At the PBE force theorem, Monte Carlo level, F5NiPdRb [#38] (transition: Néel) shows a Néel temperature by the force theorem of 374 K.